{"compound": "orthorhombic silicon diarsenide", "system": "CB electrons", "method": "r2SCAN + spin-orbit coupling", "Seebeck coefficient at 900 K and a carrier concentration of 1e+18 cm⁻³ [μV K⁻¹]": -673, "Seebeck coefficient at 900 K and a carrier concentration of 1e+19 cm⁻³ [μV K⁻¹]": -481, "Seebeck coefficient at 900 K and a carrier concentration of 1e+20 cm⁻³ [μV K⁻¹]": -292, "Seebeck coefficient at 900 K and a carrier concentration of 1e+21 cm⁻³ [μV K⁻¹]": -136}